Computed values

r²SCAN+rVV10 on rescaled rev-vdW-DF2 geometries predicts that one tantalum atom incorporated substitutionally on the titanium sublattice 4.5 Å beneath the C49-TiSi$_{2}$(021) surface terminated by silicon (lattice constants in the order a < c < b) (remark: the same calculation in rev-vdW-DF2 missed its lab check on pure metals; the real surface would probably be partly covered by its own adatoms) has a Ta-for-Ti substitution energy vs. solid tantalum and titanium of 0.57 eV. HSE06 ΔSCF on r²SCAN geometries gives a metal with a share of the trapped electrons at interstitial H (charge -1; with two electrons trapped on metals) in amorphous In-Zn oxide (In:Zn = 1:2) (remark: not checked against measurements; a learned potential made the glass; without the cell's charged background, about 0.2 eV higher per unit of positive charge; most sites may ionize in a larger cell; most sites include a lasting rearrangement of the glass; most sites are probably less stable than at charge +1) a site-averaged In 3d CLS (32 In sites, site BE minus mean In BE in the defect-free film) of -0.44 eV, an In 3d BE shift vs. the defect-free film's In mean (lowest of 32 In sites) of -1.01 eV, a maximum ΔE$_{B}$(In 3d) over 32 In-occupied sites, referenced to the mean for In in the defect-free film of 0.27 eV, an avg. ΔBE(In 3d) (12 sites bonded to 3 O, vs. mean In BE of the defect-free film) of -0.33 eV, an avg. ΔBE(In 3d) (16 sites bonded to 4 O, vs. mean In BE of the defect-free film) of -0.53 eV and an avg. ΔBE(In 3d) (4 sites bonded to 5 O, vs. mean In BE of the defect-free film) of -0.38 eV. r²SCAN+rVV10 predicts that wurtzite GaN with Li on 8.33% of the cation sites and Ti on 16.7% of the cation sites (stress-free, one quasi-random Ga36Ti8Li4N48 cell, single domain) (remark: not checked against measurements) has a stiffness coefficient C11 of 301 GPa, a stiffness coefficient C12 of 128 GPa, a stiffness coefficient C13 of 104 GPa, a stiffness coefficient C33 of 300 GPa and a stiffness coefficient C44 of 80 GPa. DFT-PBEsol gives Ge-doped polar orthorhombic Hf$_{0.75}$Zr$_{0.25}$O$_{2}$ (Pca2₁) with Ge on 6.25% of cation sites (stress-free, one Hf$_{23}$Zr$_{7}$Ge$_{2}$O$_{64}$ SQS, monodomain, 1 = long axis, 3 = polarization direction with fluorite as the nonpolar reference) (remark: not checked against measurements) a stiffness coefficient C44 of 82 GPa, a stiffness coefficient C55 of 66 GPa and a stiffness coefficient C66 of 109 GPa. r²SCAN ΔSCF predicts that a Ga atom (with a share of the trapped electrons; neighbours O at 1.88, 1.88 and 1.97 Å; nearest metal Ga at 2.45 Å; 3.74 Å from the defect) at interstitial H (charge -1; as a hydroxyl; nearest metals Ga at 2.3 Å, Ga at 2.5 Å, Ga at 2.7 Å, Ga at 2.8 Å and Ga at 3.0 Å) in glassy Ga$_{2}$O$_{3}$ (remark: not checked against measurements; a learned potential made the glass; metals trap two of the electrons; includes a lasting rearrangement of the glass; without the cell's charged background, about 0.2 eV higher per unit of positive charge) has a XPS chemical shift ΔE$_{b}$ of the Ga 2p level relative to its mean in the defect-free film of -0.44 eV. HSE06-D3(BJ)//r²SCAN+rVV10 with a ωB97M-V cluster correction predicts that the etch step (*Si)(*SiH)2Si• + PF5(g) → (*Si)(*SiH)2SiF + PF4(g) (the dangling bond taking F from PF5) on Si(110) with a monolayer of H (one on each outermost Si atom) (computational cell spanning 1.25 nm² in the surface plane) (remark: r2SCAN+rVV10 missed its lab check on barriers; semilocal DFT tends to lower or remove radicals' barriers) has an activation energy E$_{a}$ with respect to the adsorbed reactant state of 0.56 eV, a transition-state energy minus the sum of the isolated reactant energies of 0.47 eV, a transition-state energy relative to the adsorbed products of 0.95 eV and an effective activation energy E$_{a}$,eff (largest rise from any state to any subsequent state, desorption included) of 0.56 eV. DFT-r2SCAN predicts that Zn$_{2}$SnO$_{4}$ (P$_{4122}$) with Ce at 1.5×10²¹ cm⁻³ on 6.25% of Zn sites (periodic dopant array (neutral), site among 4 O, lattice not relaxed for doping (undoped r2SCAN), site symmetry 2) (remark: the same calculation in HSE06 missed its lab check) has a Δm*$_{opt}$/m*$_{opt}$ due to SOC (rigid-band undoped host, same electron count) of 0.0 %. HSE06 on r²SCAN geometries gives an O atom (bonded to 1 Ga and 2 Zn; 3.62 Å from the defect) at interstitial H (charge -1; as H on metal; nearest metals In at 1.8 Å, Ga at 2.2 Å, Ga at 2.5 Å, Ga at 2.7 Å and In at 2.8 Å) in amorphous In-Ga-Zn oxide (In:Ga:Zn = 1:4:1) (remark: such values missed their lab check; a learned potential made the glass; usually not the lowest form at this charge; includes a lasting rearrangement of the glass) a ¹⁷O NMR quadrupolar coupling parameter C_Q of 3.87 MHz. r²SCAN+rVV10 gives cleavage on the (10-10) plane of HfSe2 [P-3m1] (1T polytype, cut between atomic planes 1.08 Å apart, with Se outermost on both sides) (remark: on a k-mesh that may miss the band edges) a calculated bandgap after rigid cleavage with the two halves far apart of 0.84 eV. DFT-r2SCAN gives Be on Ni's site in NiAl [Pm-3m] (rich limits set by the pure elements or spontaneous vacancies, ignoring other compounds) (remark: not checked against measurements) a Be impurity formation energy in the Ni-rich limit, referenced to bulk Be of 1.32 eV and a Be impurity formation energy in the Al-rich limit, referenced to bulk Be of 0.26 eV. DFT-r2SCAN gives Si substituting for Mo at the (112)[1-10] symmetric tilt grain boundary in C11b MoSi2 (one antisite atom per 0.82 nm²) (remark: not checked against measurements) an E$_{seg}$^FS, antisite from bulk MoSi$_{2}$ to its most stable site on either fracture surface (negative = binding) of -4.30 eV. RPBE//rev-vdW-DF2 predicts that SiHCl$_{3}$* → SiHCl$_{2}$* + Cl* on the Si-terminated tetragonal WSi$_{2}$(112) surface with 4.0 N(CH$_{3}$)$_{2}$/nm² preadsorbed (1.24 nm² of surface per periodic cell) (remark: the barrier may be too low, as DFT didn't follow the whole path; the reactant is unbound in this method, so this means little) has an intrinsic activation energy of the surface step, from the adsorbed reactant of 1.30 eV. HISS predicts that an O vacancy with added F near the interface of Al2O3 on As-terminated In0.5Ga0.5As(001) (1.8 Å into the amorphous Al2O3 from interface 1, the upper As-terminated (001) face of In0.5Ga0.5As against Al2O3) (remark: one site in one model; not checked against measurements) has a binding energy E$_{b}$ referenced to an isolated F atom, positive for a bound state, with the defect charge unchanged at 0 of 5.84 eV, a binding energy E$_{b}$ referenced to an isolated F atom, positive for a bound state, with the defect charge unchanged at -1 of 6.78 eV, an energy gain upon attaching an isolated fluorine atom with the electron chemical potential at the VBM of In$_{0.5}$Ga$_{0.5}$As of 6.59 eV, a F binding energy relative to the gas-phase atom (positive when bound, E$_{F}$ midway between the VBM and CBM of In$_{0.5}$Ga$_{0.5}$As) of 6.18 eV and a binding energy with respect to free atomic fluorine for a Fermi level at the In$_{0.5}$Ga$_{0.5}$As conduction-band edge (positive means favourable) of 6.16 eV. RPBE//rev-vdW-DF2 gives the reaction hfac* → CF3C(O)CC(CF3)O* + H* on Al/Cu-terminated η2-CuAl(001) (axes b < c < a) (hfac: hexafluoroacetylacetonate) (remark: not checked against measurements) a reaction energy at infinite separation of the adsorbed species of 0.55 eV. harmonic transition-state theory on RPBE//rev-vdW-DF2 predicts that Si$_{2}$H$_{6}$* → SiH$_{3}$SiH$_{2}$* + H* on I-precovered, Si-terminated TaSi$_{2}$(10$\bar{1}$2) (6.5 I/nm²) (1.53 nm² of surface per periodic cell) (remark: the surface itself rearranges; the layer rearranges into a higher form than its reference, and a lower one may exist; the search may have missed a lower arrangement of the layer; any barrier to entering the layer is left out) has a log10 of the reactive sticking probability at 300 °C, assuming no blocking by the layer of -23.2. RPBE gives boundary diffusion of Si in hcp Ru along the (11$\bar{2}$3)[1$\bar{1}$00] symmetric tilt boundary (remark: the same calculation in r2SCAN missed its lab check) an energy barrier for migration along [1$\bar{1}$00] of the pair formed by Si on a Ru site and a Ru vacancy of 1.34 eV, an energy barrier for migration along [11$\bar{2}$$\bar{2}$] of the pair formed by Si on a Ru site and a Ru vacancy of 1.34 eV, a migration activation energy E$_{m}$ of interstitial(cy) Si parallel to [1$\bar{1}$00] of 0.89 eV and a migration activation energy E$_{m}$ of interstitial(cy) Si parallel to [11$\bar{2}$$\bar{2}$] of 1.92 eV.